## PdFe in R-3m
DFT (r2SCAN) results
average DOS within approximately ±0.2 eV of the Fermi level: 0.782 states/eV per atom
average v$_F$: 4.226 10⁵ m/s
electron spin polarization in an energy window around E$_F$: -67.39 %
maximum local spin moment: 3.105 Bohr magnetons
expt.: PdFe (CuAuI type, P4/mmm): ordered moment 2.85 μB (for Fe)

## InCu$_2$Ag in #216
DFT (LDA) results
average DOS within approximately ±0.2 eV of the Fermi level: 0.259 states/eV per atom
average v$_F$: 13.06 10⁵ m/s

## ZnCd$_2$MgO$_4$ in #156
DFT (PBE) results
orientationally averaged effective hole mass (harmonic average): 0.347 m_0

## BaSrTi2O6 in Amm2
PET-OMAD-S (machine-learned potential) results
average volume per atom: 12.3 Å^3/atom

## AlSi$_3$ in #187
DFT (PBE) results
average DOS within approximately ±0.2 eV of the Fermi level: 0.387 states/eV per atom

## MoTi$_2$Hf$_2$N$_5$ in #160
TPSS results
remark: doubtful: it includes the strain energy of another functional's geometry
ΔE$_f$: -1.48 eV atom⁻¹

## NbZrHf$_2$O$_8$ in #25
DFT (PBE) results
average volume per atom: 11.2 Å^3/atom

## Al$_5$P$_4$Sb in #82
MACE-MPA-0 (machine-learned potential) results
average volume per atom: 22.2 Å^3/atom

## Be$_2$CdGe$_2$ in #129
PET-MAD-S 1.6 (machine-learned potential) results
remark: without LO-TO splitting
ω$_{max}$(Γ): 554 cm-1

## VTiO$_4$ in #65, lattice parameters set to HfVO$_4$ values
DFT (PBE) results
magnetization M: 0.17 μB per atom

## GeSe, free-standing 2D crystal
RPBE results
remark: doubtful: it relaxed to a cell whose proportions differ from the given one's by over 8%
electron affinity: 3.24 eV

## InTlK$_2$ in #216, -2.4% [110] uniaxial strain
PET-MAD-S 1.6 (machine-learned potential) results
average volume per atom: 32.1 Å^3/atom